Relaxed structures from a DFT study of an ordered monolayer of the phosphonic acid C18H39O3P (R-PO(OH)2 → RPO3H* + ½ H2, R = octadecyl) on bare Ti(0001)

They can include metastable forms, forms that only their symmetry keeps from distorting, and reference structures, such as a clean host or a free molecule. Many lattices were held, and may come from another functional. Learned potentials proposed many of the starting structures, and made any amorphous part.

A slab (18 C, 38 H, 3 O, 1 P and 12 Ti atoms), relaxed in rev-vdW-DF2 with the first 6 atoms held:
72
Lattice="4.3914 2.5354 0 -4.3914 2.5354 0 0 0 54" pbc="T T F"
Ti -2.928 1.69 1
Ti 0 1.69 1
Ti 2.928 1.69 1
Ti -1.464 0.845 3.313
Ti 1.464 0.845 3.313
Ti 0 3.381 3.313
Ti 1.348 4.232 5.622
Ti 0.132 1.771 5.65
Ti -1.393 4.057 5.756
Ti -1.51 0.884 7.643
Ti -3.056 3.257 7.826
Ti 0.016 3.296 8.275
O 1.741 2.269 9.215
H -1.213 1.659 10.18
O -0.523 3.811 10.246
P 2.627 2.128 10.518
O -1.429 1.069 10.986
H -3.127 2.998 11.43
C 1.65 1.413 11.84
H 0.783 2.078 11.993
H -1.061 3.115 12.936
C -1.97 3.705 13.149
H 3.413 3.092 13.246
H -2.6 3.068 13.798
C 2.787 2.454 13.893
H 1.863 3.038 14.079
H 0.045 4.172 15.032
H 0.095 1.621 15.177
C 3.517 2.228 15.214
C -0.505 1.013 15.884
H -1.496 4.153 15.897
H -1.428 1.599 16.067
H -3.2 2.82 17.01
H 1.208 2.809 17.091
C 0.265 0.865 17.191
C 0.623 2.21 17.817
H -0.327 0.267 17.91
H -0.305 2.788 17.998
H 2.334 1.511 18.94
H -2.048 1.5 19.009
C 1.406 2.089 19.121
C 1.761 3.439 19.737
H 0.821 1.494 19.848
H 0.832 4.015 19.918
H -0.911 2.734 20.932
H 3.475 2.747 20.86
C 2.545 3.322 21.041
C -1.494 2.136 21.659
H -2.423 2.712 21.841
H 1.963 2.724 21.769
H 0.218 1.441 22.784
H 0.231 3.962 22.867
C -0.711 2.016 22.964
C -0.36 3.365 23.587
H -1.297 1.418 23.688
H -1.291 3.941 23.759
H 1.339 2.669 24.732
H -3.032 2.648 24.821
C 0.407 3.243 24.902
C 0.75 4.591 25.531
H -0.186 2.642 25.617
H 4.21 2.637 25.679
H -1.973 1.358 26.725
H -1.939 3.873 26.784
C -2.905 1.941 26.865
C -2.567 3.295 27.487
H 0.893 1.343 27.607
H 0.869 3.893 27.575
H -0.921 2.602 28.742
C -1.86 3.175 28.835
H 2.782 1.627 29.253
H -2.494 2.65 29.569

A slab (18 C, 38 H, 3 O, 1 P and 12 Ti atoms), relaxed in rev-vdW-DF2 with the first 6 atoms held:
72
Lattice="4.3914 2.5354 0 -4.3914 2.5354 0 0 0 54" pbc="T T F"
Ti -2.928 1.69 1
Ti 0 1.69 1
Ti 2.928 1.69 1
Ti -1.464 0.845 3.313
Ti 1.464 0.845 3.313
Ti 0 3.381 3.313
Ti 1.413 4.122 5.627
Ti -1.328 4.303 5.653
Ti -0.113 1.836 5.756
Ti -2.912 3.321 7.645
Ti 2.765 3.336 7.833
Ti -0.056 3.434 8.283
O -0.085 0.376 9.218
H -2.1 3.13 10.147
O 0.134 2.705 10.254
P 0.25 1.205 10.528
O -2.69 3.281 10.974
H 3.361 2.148 11.676
H -1.746 1.236 11.797
C -0.802 0.671 11.88
H 0.8 2.73 13.038
C -0.169 0.797 13.272
H -3.633 2.734 13.293
C 0.143 2.212 13.762
H -0.79 2.809 13.809
H 3.534 2.85 13.99
H -2.601 1.564 15.037
H 1.745 1.568 15.055
C 0.816 2.167 15.136
C 1.154 3.527 15.74
H 0.168 1.61 15.841
H 0.227 4.122 15.859
H -1.566 2.821 16.998
H 2.795 2.826 16.963
C 1.866 3.419 17.088
C -2.18 2.235 17.709
H 1.236 2.84 17.791
H -3.109 2.821 17.855
H -0.511 1.532 18.892
H -0.489 4.059 18.949
C -1.44 2.118 19.04
C -1.093 3.467 19.664
H -2.051 1.53 19.752
H 2.369 1.514 19.822
H 0.59 2.764 20.828
H -3.779 2.754 20.897
C -0.339 3.347 20.987
C 0.012 4.696 21.613
H -0.942 2.756 21.703
H 3.474 2.742 21.777
H 1.699 3.99 22.769
H 1.725 1.442 22.858
C 0.769 4.571 22.933
C 1.118 0.845 23.567
H 0.168 3.975 23.646
H 0.188 1.426 23.727
H -1.594 2.671 24.734
H 2.816 2.656 24.841
C -2.527 3.248 24.894
C 2.202 2.055 25.54
H -3.134 2.645 25.595
H 1.268 2.632 25.689
H -0.521 3.892 26.734
H -0.516 1.337 26.828
C 2.932 1.928 26.877
C -1.138 0.741 27.521
H -2.076 1.311 27.649
H -2.074 3.863 27.576
H -3.87 2.597 28.767
C -0.43 0.611 28.869
H -0.202 1.597 29.305
H 3.338 2.595 29.592

A slab (18 C, 38 H, 3 O, 1 P and 12 Ti atoms), relaxed in rev-vdW-DF2 with the first 6 atoms held:
72
Lattice="4.3914 2.5354 0 -4.3914 2.5354 0 0 0 54" pbc="T T F"
Ti -2.928 1.69 1
Ti 0 1.69 1
Ti 2.928 1.69 1
Ti -1.464 0.845 3.313
Ti 1.464 0.845 3.313
Ti 0 3.381 3.313
Ti -1.402 4.199 5.636
Ti 0.013 1.836 5.748
Ti 1.347 4.238 5.657
Ti 2.88 3.337 7.722
Ti -2.831 3.342 7.764
Ti -0.058 3.421 8.133
O 0.096 0.281 9.238
O 0.151 2.608 10.291
P -0.316 1.06 10.548
H 1.133 2.828 10.5
O 2.607 3.488 10.841
H -2.625 3.206 11.603
C 0.719 0.556 11.933
H 0.555 4.546 12.08
H 0.457 2.419 13.041
H -1.71 1.124 13.241
C 0.444 1.33 13.235
C -0.865 0.945 13.927
H 1.289 1.141 13.923
H 3.531 2.389 14.124
H -1.074 2.787 15.042
C -1.097 1.696 15.237
H 1.139 4.061 15.194
H -0.263 1.5 15.938
C 1.969 3.868 15.902
H 1.945 2.777 16.099
H -2.658 3.176 17.011
H -0.45 4.449 17.14
C -2.685 2.086 17.206
H -1.861 1.89 17.918
C 0.373 4.257 17.856
H 0.348 3.166 18.053
H 0.128 1.031 18.959
H 2.338 2.302 19.088
C -4.289 2.476 19.156
C 3.16 2.11 19.804
H -3.466 2.284 19.872
H -1.255 3.555 20
H -1.479 1.418 20.911
H 0.731 2.69 21.037
C 2.888 2.862 21.106
C 1.554 2.494 21.752
H 3.71 2.669 21.822
H 1.53 1.403 21.944
H -3.082 1.798 22.868
H -0.874 3.076 22.994
C 1.283 3.242 23.057
C -0.05 2.872 23.705
H 2.106 3.044 23.772
H -0.077 1.78 23.888
H -0.288 4.702 24.836
H -2.471 3.446 24.964
C -0.314 3.609 25.017
C -1.643 3.232 25.667
H 0.513 3.404 25.724
H -1.669 2.137 25.834
H 2.5 2.508 26.831
H 0.333 1.23 26.943
C -1.905 3.947 26.993
C 1.162 1.011 27.642
H -1.076 3.735 27.695
H -3.24 2.45 27.787
H 0.9 2.804 28.86
C 0.911 1.707 28.978
H -0.055 1.408 29.417
H 1.702 1.463 29.707

A slab (18 C, 38 H, 3 O, 1 P and 12 Ti atoms), relaxed in rev-vdW-DF2 with the first 6 atoms held:
72
Lattice="4.3914 2.5354 0 -4.3914 2.5354 0 0 0 54" pbc="T T F"
Ti -2.928 1.69 1
Ti 0 1.69 1
Ti 2.928 1.69 1
Ti -1.464 0.845 3.313
Ti 1.464 0.845 3.313
Ti 0 3.381 3.313
Ti -2.86 1.792 5.647
Ti 0.021 1.542 5.665
Ti 2.782 1.723 5.704
Ti 0.006 3.355 7.663
Ti -1.547 0.949 7.846
Ti 1.618 0.949 8.276
O 3.409 2.02 9.255
H 0.558 2.659 10.232
O -3.258 3.038 10.272
P -0.092 4.702 10.553
O 0.269 3.231 11.023
H -1.454 1.278 11.496
C 3.335 2.863 11.895
H 2.475 2.191 12.058
H 0.639 1.162 12.971
C -0.27 0.575 13.196
H 0.727 3.724 13.312
H -0.892 1.219 13.845
C 0.1 4.369 13.952
H -0.823 3.786 14.148
H -2.644 2.675 15.079
C -3.562 2.084 15.271
H 1.804 2.691 15.285
H 0.205 0.171 15.941
C 1.202 3.315 15.975
H 0.28 2.732 16.171
H -1.497 1.539 17.091
H -1.478 4.088 17.238
C 1.969 3.498 17.283
C 2.327 2.17 17.947
H 1.371 4.114 17.983
H 1.399 1.596 18.141
H -0.353 0.356 19.058
H -0.349 2.906 19.185
C 3.109 2.321 19.251
C -0.931 3.519 19.9
H 2.524 2.934 19.964
H -1.862 2.949 20.091
H 0.783 4.23 21.014
H 0.787 1.709 21.133
C -0.148 3.659 21.204
C 0.202 2.319 21.848
H -0.731 4.271 21.919
H -0.729 1.749 22.036
H 1.911 3.032 22.969
H -2.467 3.047 23.088
C 0.981 2.459 23.155
C 1.333 1.12 23.8
H 0.395 3.068 23.869
H 0.402 0.546 23.98
H 3.031 1.835 24.935
C 2.101 1.261 25.113
H -1.338 1.854 25.055
H 1.506 1.869 25.822
C -1.944 2.456 25.76
H -2.875 1.879 25.92
H -0.264 3.162 26.934
H -0.25 0.645 27.023
C -1.199 2.586 27.089
C -0.865 1.238 27.725
H -1.807 3.183 27.796
H 2.591 3.199 27.861
H 0.802 1.922 28.959
C -0.144 1.363 29.066
H 0.097 0.376 29.493
H -0.764 1.904 29.8

A slab (18 C, 38 H, 3 O, 1 P and 12 Ti atoms), relaxed in rev-vdW-DF2 with the first 6 atoms held:
72
Lattice="4.3914 2.5354 0 -4.3914 2.5354 0 0 0 54" pbc="T T F"
Ti -2.928 1.69 1
Ti 0 1.69 1
Ti 2.928 1.69 1
Ti -1.464 0.845 3.313
Ti 1.464 0.845 3.313
Ti 0 3.381 3.313
Ti 1.463 4.157 5.612
Ti -0.06 1.839 5.674
Ti -1.303 4.317 5.75
Ti -2.953 3.365 7.674
Ti -1.481 1.027 7.882
Ti 0.092 3.488 8.077
O 1.54 2.289 9.26
O -0.81 3.693 10.348
O -1.114 1.138 10.446
H -1.132 2.716 10.421
P 2.521 2.363 10.475
H -3.584 2.714 11.761
H 0.726 2.727 11.943
C 1.662 2.152 12.045
C -3.024 3.266 12.534
H -2.076 2.718 12.696
H 2.286 2.687 12.784
H -0.371 1.339 13.659
H -0.327 3.887 13.735
C 0.572 0.786 13.841
C 0.249 4.498 14.456
H 1.131 1.392 14.581
H 1.189 3.941 14.638
H 2.923 2.641 15.588
H -1.453 2.655 15.688
C -0.531 4.612 15.767
C -0.867 3.266 16.403
H 0.05 0.152 16.485
H 0.07 2.701 16.581
H 1.818 1.423 17.54
H 1.826 3.972 17.645
C -1.638 3.391 17.717
C -1.975 2.046 18.357
H -1.051 4.001 18.43
H -1.04 1.478 18.532
H -3.676 2.744 19.499
H 0.718 2.757 19.607
C -2.741 2.175 19.673
C 1.311 3.367 20.316
H -2.15 2.784 20.384
H 2.246 2.798 20.491
H -0.386 4.071 21.46
H -0.387 1.548 21.573
C 0.548 3.5 21.634
C 0.207 2.159 22.281
H 1.141 4.11 22.342
H 1.142 1.59 22.457
H -1.489 2.868 23.424
C -0.555 2.298 23.599
H 2.896 2.883 23.552
C -0.894 0.96 24.253
H 0.04 2.91 24.304
H 0.04 0.389 24.423
H -2.58 1.675 25.406
C -1.645 1.106 25.576
H 1.801 1.693 25.554
C 2.414 2.308 26.242
H -1.043 1.723 26.27
H -1.042 4.271 26.401
H 0.746 3.025 27.416
H 0.743 0.49 27.585
C 1.683 2.459 27.577
C 1.367 1.12 28.239
H 2.296 3.077 28.258
H -2.1 3.092 28.452
H 0.83 1.252 29.192

A slab (36 C, 76 H, 6 O, 2 P and 28 Ti atoms), relaxed in rev-vdW-DF2 with the first 14 atoms held:
148
Lattice="-10.2465 2.5354 0 0 -5.0707 0 0 0 54" pbc="T T F"
Ti -5.855 -3.381 1
Ti -2.928 -3.381 1
Ti 0 -3.381 1
Ti -7.319 -0.845 1
Ti -4.391 -0.845 1
Ti -1.464 -0.845 1
Ti -8.783 1.69 1
Ti -1.464 -4.226 3.313
Ti -8.783 -1.69 3.313
Ti -5.855 -1.69 3.313
Ti -2.928 -1.69 3.313
Ti 0 -1.69 3.313
Ti -7.319 0.845 3.313
Ti -4.391 0.845 3.313
Ti -7.219 -0.873 5.643
Ti -4.497 -0.905 5.644
Ti -1.348 -0.74 5.645
Ti -2.872 -3.515 5.741
Ti -5.873 -3.282 5.713
Ti -0.122 -3.313 5.671
Ti -8.804 1.527 5.685
Ti -8.77 -1.687 7.698
Ti -2.949 -1.615 7.653
Ti -7.312 0.77 7.847
Ti -4.465 0.784 7.789
Ti -0.098 -1.716 7.925
Ti -5.877 -1.687 8.041
Ti -1.466 -4.273 8.187
H -8.76 -0.114 8.696
O -4.215 -2.656 9.203
O -10.026 -2.477 9.197
O -7.608 -2.761 9.315
O -2.212 -3.94 10.091
P -8.901 2.158 10.281
H -2.384 -0.959 10.443
P -3.318 -2.96 10.473
O -9.262 0.802 10.769
O -2.806 -1.594 11.091
H -4.771 0.503 11.28
H -8.247 -0.871 11.376
H -5.847 -2.148 11.556
H -0.472 -3.495 11.669
C -8.739 -1.805 11.677
C -4.32 -3.68 11.766
C -5.399 -2.765 12.359
H -8.077 -2.367 12.357
C -10.073 -1.502 12.373
H -3.624 -4.052 12.539
H -0.342 -4.979 12.641
H -6.215 -3.411 12.729
H -4.127 -1.193 13.152
H -6.552 -0.46 13.266
H -9.197 0.207 13.339
H -1.44 -2.049 13.395
C -4.928 -1.865 13.503
C -9.858 -0.637 13.615
C -6.089 -1.055 14.077
C -0.907 -2.602 14.192
H -4.475 -2.486 14.3
H -6.88 -1.749 14.419
H -9.322 -1.215 14.396
H -1.58 -3.427 14.504
H -4.942 0.59 14.9
H -7.406 1.195 14.933
H -2.432 -0.456 15.13
H -10.196 1.663 15.059
C -5.719 -0.126 15.23
C -0.655 -1.666 15.375
C -6.932 0.634 15.763
C -1.916 -1.012 15.939
H -5.256 -0.709 16.049
H -7.697 -0.093 16.096
H -0.138 -2.221 16.184
H -2.627 -1.794 16.27
H -5.862 -2.742 16.579
H -8.332 -2.192 16.589
H -0.901 -4.362 16.767
H -3.375 -3.888 16.869
C -6.62 1.592 16.909
C -1.621 -0.064 17.101
C -7.857 -2.745 17.424
C -2.863 0.619 17.674
H -6.15 1.034 17.742
H -8.61 1.585 17.754
H -1.106 -0.622 17.908
H -3.586 -0.151 18.009
H -6.81 -1.037 18.244
H -9.283 -0.506 18.263
H -1.827 -2.741 18.497
H -4.301 -2.257 18.607
C -7.561 -1.782 18.571
C -2.551 -3.508 18.834
C -8.802 -1.06 19.094
C -3.787 -2.82 19.411
H -7.085 -2.337 19.403
H -9.549 -1.807 19.424
H -2.036 -4.071 19.637
H -4.512 -3.587 19.749
H -7.756 0.649 19.912
H -10.231 1.171 19.96
H -2.75 -1.108 20.232
C -8.501 -0.101 20.243
H -5.224 -0.622 20.34
C -3.474 -1.874 20.569
C -9.739 0.614 20.782
H -0.232 -2.671 21.119
C -4.712 -1.187 21.144
H -8.015 -0.658 21.067
H -2.96 -2.436 21.374
H -5.438 -1.954 21.478
H -8.691 -2.745 21.593
H -0.917 -4.764 21.683
C -9.427 1.57 21.932
H -3.675 0.523 21.971
H -6.145 1.014 22.082
C -4.399 -0.245 22.305
C -0.414 -0.259 22.493
H -8.927 1.011 22.746
H -1.148 -1.015 22.829
C -5.637 0.441 22.882
H -3.886 -0.811 23.107
H -6.364 -0.328 23.209
H -9.61 -1.088 23.311
H -1.837 -3.121 23.441
C -0.091 -4.386 23.651
H -4.599 -2.93 23.726
H -7.062 -2.425 23.843
C -5.325 -3.699 24.053
C -1.32 -3.693 24.237
H -9.824 -2.419 24.45
H -2.045 -4.457 24.575
C -6.562 -3.016 24.635
H -4.814 0.798 24.851
H -7.295 1.284 24.944
H -0.276 -1.989 25.062
H -2.781 -1.518 25.223
C -0.994 -2.759 25.403
H -5.527 -1.335 25.516
H -8.019 -0.84 25.641
C -6.254 -2.109 25.827
C -2.232 -2.087 25.994
H -0.472 -3.332 26.191
H -2.93 -2.835 26.405
C -7.501 -1.443 26.406
H -5.749 -2.701 26.612
H -8.219 -2.197 26.771
H -1.971 -1.388 26.804
H -7.256 -0.778 27.249

A slab (36 C, 76 H, 6 O, 2 P and 28 Ti atoms), relaxed in rev-vdW-DF2 with the first 14 atoms held:
148
Lattice="-10.2465 2.5354 0 0 -5.0707 0 0 0 54" pbc="T T F"
Ti -5.855 -3.381 1
Ti -2.928 -3.381 1
Ti 0 -3.381 1
Ti -7.319 -0.845 1
Ti -4.391 -0.845 1
Ti -1.464 -0.845 1
Ti -8.783 1.69 1
Ti -1.464 -4.226 3.313
Ti -8.783 -1.69 3.313
Ti -5.855 -1.69 3.313
Ti -2.928 -1.69 3.313
Ti 0 -1.69 3.313
Ti -7.319 0.845 3.313
Ti -4.391 0.845 3.313
Ti -2.95 -3.503 5.589
Ti -1.384 -0.973 5.627
Ti -4.552 -0.732 5.643
Ti -7.308 -0.916 5.685
Ti -10.161 -0.755 5.675
Ti -8.87 1.729 5.741
Ti -5.756 -3.221 5.778
Ti -3.03 -1.675 7.625
Ti -1.4 -4.319 7.657
Ti -7.26 0.896 7.785
Ti -8.779 -1.606 7.888
Ti -4.232 0.903 7.925
Ti -5.827 -1.419 8.13
Ti -10.198 0.896 8.146
O -2.481 -3.138 9.086
O -7.391 -2.619 9.233
O -0.531 -1.883 10.165
P -1.717 -2.815 10.435
H -0.849 -4.819 10.453
O -5.857 -1.244 10.553
P -6.921 -2.455 10.743
H -6.099 -0.291 10.814
H -3.376 -1.302 10.869
H -8.762 -1.024 11.027
O -1.294 -4.193 11.102
O -6.278 1.38 11.298
C -2.954 -2.111 11.5
H -3.757 -2.867 11.59
C -8.295 -1.782 11.688
H -9.03 -2.597 11.816
H -4.129 -0.083 12.662
H -1.7 -0.859 12.751
C -2.557 -1.544 12.863
H -7.101 -0.414 12.889
H -9.535 0.276 12.892
C -7.917 -1.144 13.036
C -3.75 -0.776 13.438
H -2.244 -2.352 13.548
H -4.579 -1.483 13.639
H -7.538 -1.916 13.731
C -9.115 -0.412 13.652
H -9.921 -1.137 13.88
H -5.084 -3.674 14.362
H -2.626 -4.325 14.477
H -0.151 -0.751 14.694
C -3.444 0.029 14.695
H -7.952 1.106 14.662
C -8.76 0.389 14.907
C -4.671 0.79 15.193
H -3.062 -0.632 15.496
H -5.465 0.066 15.46
C -9.957 1.148 15.486
H -8.341 -0.286 15.678
H -0.503 -2.11 15.766
H -3.607 -2.64 16.113
H -6.074 -2.063 16.078
C -4.384 -3.379 16.389
H -8.839 -2.315 16.409
H -1.049 -4.241 16.454
C -9.618 2.022 16.695
C -5.622 -2.648 16.904
H -3.948 -3.979 17.211
H -6.388 -3.391 17.202
C -0.586 -4.844 17.258
H -9.165 1.398 17.49
H -1.356 -0.511 17.561
H -4.574 -0.97 17.776
H -7.047 -0.438 17.816
C -5.326 -1.724 18.081
H -9.754 -0.652 18.138
H -1.974 -2.633 18.19
C -0.265 -3.934 18.444
C -6.562 -1.016 18.628
H -4.851 -2.307 18.894
H -7.307 -1.771 18.945
C -1.494 -3.215 19.001
H -10.038 -1.994 19.249
H -2.245 -3.965 19.317
H -5.509 0.671 19.479
H -7.985 1.185 19.554
C -6.251 -0.087 19.799
H -0.442 -1.527 19.853
H -2.911 -1.007 19.926
C -1.183 -2.285 20.172
C -7.485 0.615 20.363
H -5.76 -0.665 20.605
C -2.418 -1.581 20.734
H -8.22 -0.144 20.693
H -0.691 -2.862 20.98
H -3.158 -2.34 21.058
H -6.433 -2.756 21.192
H -8.909 -2.255 21.295
C -7.166 1.553 21.524
H -1.374 0.117 21.575
H -3.841 0.626 21.672
C -2.106 -0.646 21.902
C -8.399 -2.823 22.099
H -6.662 0.982 22.328
H -9.127 1.484 22.434
C -3.342 0.048 22.474
H -1.603 -1.219 22.706
H -4.076 -0.716 22.797
H -7.362 -1.11 22.924
H -9.846 -0.652 23.042
H -2.302 -3.325 23.322
C -8.081 -1.883 23.26
H -4.768 -2.828 23.426
C -3.029 -4.094 23.647
C -9.322 -1.211 23.844
H -7.563 -2.45 24.057
C -4.267 -3.409 24.225
H -10.034 -1.99 24.178
H -2.52 0.403 24.446
H -4.998 0.892 24.541
H -8.34 0.536 24.67
H -0.587 -1.632 24.786
C -9.03 -0.263 25.007
H -3.245 -1.707 25.085
H -5.709 -1.234 25.195
C -3.963 -2.487 25.404
C -0.05 -2.17 25.59
H -8.491 -0.811 25.805
H -0.732 -2.976 25.92
C -5.207 -1.819 25.989
H -3.448 -3.062 26.199
H -5.931 -2.6 26.293
H -9.358 2.14 26.445
C -10.024 1.318 26.753
H -4.178 -0.125 26.896
H -0.708 -0.77 27.137
C -4.896 -0.913 27.178
H -5.801 -0.418 27.564
H -9.536 0.791 27.589
H -4.448 -1.487 28.006

A slab (36 C, 76 H, 6 O, 2 P and 28 Ti atoms), relaxed in rev-vdW-DF2 with the first 14 atoms held:
148
Lattice="-10.2465 2.5354 0 0 -5.0707 0 0 0 54" pbc="T T F"
Ti -5.855 -3.381 1
Ti -2.928 -3.381 1
Ti 0 -3.381 1
Ti -7.319 -0.845 1
Ti -4.391 -0.845 1
Ti -1.464 -0.845 1
Ti -8.783 1.69 1
Ti -1.464 -4.226 3.313
Ti -8.783 -1.69 3.313
Ti -5.855 -1.69 3.313
Ti -2.928 -1.69 3.313
Ti 0 -1.69 3.313
Ti -7.319 0.845 3.313
Ti -4.391 0.845 3.313
Ti -2.859 -3.476 5.603
Ti -5.972 -3.279 5.637
Ti -0.091 -3.358 5.654
Ti -4.497 -0.968 5.748
Ti -7.236 -0.841 5.676
Ti -1.419 -0.774 5.703
Ti -8.832 1.56 5.742
Ti -4.399 0.939 7.634
Ti -2.872 -1.753 7.738
Ti -8.754 -1.646 7.73
Ti -7.171 0.78 7.841
Ti -1.466 -4.203 7.937
Ti -0.058 -1.782 7.993
Ti -5.86 -1.681 8.303
O -3.101 -0.106 9.123
O -7.609 -2.778 9.284
H -4.661 -3.319 10.218
O -9.592 0.995 10.239
O -5.017 -1.352 10.263
P -8.579 -2.846 10.538
P -3.905 -0.318 10.466
H -9.351 0.022 10.485
O -9.36 -1.57 10.719
O -4.466 1.085 10.946
H -1.762 -2.485 11.258
H -6.749 -0.069 11.522
H -1.9 0.048 11.572
C -2.747 -0.625 11.813
H -6.698 -2.599 11.878
C -7.613 1.866 12.014
C -2.228 -2.022 12.149
H -3.07 -2.671 12.443
C -7.238 0.426 12.378
H -8.148 -0.155 12.61
H -3.238 -0.188 12.702
H -8.181 -2.737 12.839
H -0.218 -3.813 13.023
H -0.356 -1.304 12.96
H -5.291 -1.435 13.197
C -1.218 -1.914 13.296
H -5.429 1.091 13.339
C -6.294 0.448 13.587
C -0.713 -3.25 13.837
C -5.781 -0.917 14.045
H -1.68 -1.344 14.128
H -1.576 -3.865 14.163
H -6.63 -1.559 14.344
H -6.806 0.943 14.436
H -9.135 0.081 14.689
H -8.992 -2.443 14.799
H -3.756 -2.671 14.857
H -3.951 -0.15 14.916
C -9.996 -0.536 15.011
C -4.796 -0.804 15.21
C -9.481 -1.849 15.597
C -4.249 -2.145 15.699
H -0.249 -2.488 15.81
H -0.091 -4.999 15.938
H -5.09 -2.794 16.01
H -5.289 -0.283 16.055
H -7.656 -1.019 16.411
H -2.413 -1.362 16.54
H -7.464 1.537 16.496
H -2.233 -3.883 16.551
C -8.499 -1.652 16.751
C -3.261 -2.002 16.857
C -7.952 -2.963 17.312
C -2.722 -3.334 17.379
H -8.993 -1.082 17.562
H -3.569 -3.97 17.702
H -3.75 -1.457 17.689
H -8.793 1.473 17.656
H -6.119 -2.134 18.109
H -0.888 -2.538 18.211
H -5.916 0.425 18.176
H -0.71 0.011 18.258
C -1.736 -3.173 18.536
C -6.957 -2.77 18.454
C -6.403 0.985 18.999
C -1.2 -4.498 19.077
H -7.442 -2.207 19.275
H -7.242 0.345 19.338
H -2.227 -2.615 19.358
H -2.047 -0.059 19.409
H -4.569 -3.265 19.804
H -9.619 -1.145 19.903
H -4.369 -0.709 19.857
H -9.416 1.408 19.96
C -5.408 1.168 20.144
C -0.214 -4.322 20.232
C -4.857 -0.151 20.682
C -9.91 1.967 20.778
H -5.895 -3.346 20.967
H -5.697 -0.792 21.017
H -0.708 -3.764 21.053
H -0.504 -1.207 21.113
H -3.024 0.664 21.493
H -8.087 -2.269 21.597
H -2.825 -1.851 21.555
H -7.868 0.286 21.671
C -3.865 0.028 21.83
C -8.925 2.157 21.931
C -3.318 -1.29 22.375
C -8.367 0.847 22.485
H -9.422 -2.354 22.748
H -4.16 -1.928 22.708
H -4.354 0.588 22.65
H -9.204 0.205 22.822
H -1.49 -0.47 23.191
H -6.547 -3.379 23.299
H -1.285 -2.981 23.271
H -6.335 -0.828 23.393
C -2.333 -1.104 23.528
C -7.384 1.049 23.638
C -1.786 -2.418 24.084
C -6.826 -0.256 24.204
H -2.826 -0.54 24.343
H -2.628 -3.057 24.416
H -7.883 1.615 24.45
H -7.662 -0.889 24.557
H -10.219 0.951 24.912
H -9.994 -1.581 25.002
H -4.993 0.577 24.994
H -4.801 -1.96 25.133
C -0.809 -2.226 25.244
C -5.833 -0.049 25.349
C -0.264 -3.544 25.791
C -5.295 -1.361 25.917
H -1.315 -1.669 26.054
H -1.077 -4.179 26.177
H -6.322 0.53 26.154
H -6.11 -1.975 26.333
H -9.793 -0.845 26.611
H -4.561 -1.189 26.72

A slab (28 Ti atoms), relaxed in rev-vdW-DF2 with the first 14 atoms held:
28
Lattice="-10.2465 2.5354 0 0 -5.0707 0 0 0 54" pbc="T T F"
Ti -5.855 -3.381 1
Ti -2.928 -3.381 1
Ti 0 -3.381 1
Ti -7.319 -0.845 1
Ti -4.391 -0.845 1
Ti -1.464 -0.845 1
Ti -8.783 1.69 1
Ti -1.464 -4.226 3.313
Ti -8.783 -1.69 3.313
Ti -5.855 -1.69 3.313
Ti -2.928 -1.69 3.313
Ti 0 -1.69 3.313
Ti -7.319 0.845 3.313
Ti -4.391 0.845 3.313
Ti -5.859 -3.358 5.689
Ti -2.908 -3.406 5.69
Ti -0.019 -3.379 5.69
Ti -7.289 -0.858 5.692
Ti -4.413 -0.869 5.693
Ti -1.45 -0.836 5.689
Ti -8.79 1.648 5.69
Ti -8.776 -1.711 7.8
Ti -2.915 -1.703 7.811
Ti -7.298 0.826 7.83
Ti -4.391 0.834 7.819
Ti -1.449 -4.244 7.859
Ti -5.848 -1.709 7.88
Ti -0.005 -1.713 7.852

A slab (18 C, 38 H, 3 O, 1 P and 16 Ti atoms), relaxed in rev-vdW-DF2 with the first 8 atoms held:
76
Lattice="-5.8552 0 0 0 -5.0707 0 0 0 54" pbc="T T F"
Ti -2.928 -3.381 1
Ti 0 -3.381 1
Ti -4.391 -0.845 1
Ti -1.464 -0.845 1
Ti -4.391 -4.226 3.313
Ti -1.464 -4.226 3.313
Ti -2.928 -1.69 3.313
Ti 0 -1.69 3.313
Ti -1.399 -0.949 5.612
Ti -4.515 -0.742 5.644
Ti -2.956 -3.506 5.723
Ti -5.729 -3.268 5.737
Ti -1.364 -4.272 7.735
Ti -2.951 -1.58 7.655
Ti -5.826 -1.631 7.95
Ti -4.377 -4.376 8.202
O -1.721 -2.654 9.135
O -3.757 -3.865 10.105
P -2.574 -2.948 10.436
H -3.514 -0.99 10.402
O -3.024 -1.566 11.071
H -1.099 -4.578 11.178
H -0.077 -2.041 11.172
C -1.472 -3.652 11.656
C -0.314 -2.705 12.028
H -5.26 -3.311 12.167
H -2.067 -3.956 12.536
H -5.082 -0.252 12.685
H -1.466 -1.258 13.174
C -0.543 -1.859 13.279
H -4.275 -1.553 13.539
C -5.2 -0.946 13.539
H -0.704 -2.523 14.15
H -4.032 -3.573 14.205
C -5.271 -0.157 14.842
H -3.134 -4.906 14.937
H -0.347 -4.627 14.871
C -4.064 -4.309 15.031
H -2.875 -1.877 15.717
H -5.338 -0.857 15.696
C -4.052 -3.572 16.368
H -1.92 -3.203 16.386
H -4.993 -2.996 16.479
C -2.86 -2.631 16.527
H -4.053 -4.309 17.193
H -1.675 -0.205 17.237
C -2.818 -1.927 17.882
H -0.691 -1.531 17.863
H -3.763 -1.368 18.034
C -1.634 -0.973 18.033
H -2.786 -2.684 18.689
H -0.448 -3.625 18.762
H -5.303 -4.952 19.361
C -1.574 -0.291 19.399
C -0.393 -4.402 19.548
H -2.519 -4.812 19.576
H -1.524 -1.062 20.192
H -5.055 -1.992 20.305
C -0.325 -3.738 20.922
H -4.055 -3.328 20.884
H -1.27 -3.19 21.11
C -4.999 -2.781 21.08
H -0.272 -4.519 21.704
H -3.797 -0.382 21.877
H -2.8 -1.732 22.423
C -4.926 -2.135 22.464
C -3.74 -1.186 22.636
H -0.013 -1.585 22.659
H -4.876 -2.927 23.235
H -2.492 -3.878 23.45
C -3.653 -0.563 24.03
H -1.509 -0.163 24.045
C -2.459 -4.693 24.192
H -4.592 -0.016 24.241
H -3.597 -1.37 24.784
H -2.432 -4.236 25.193
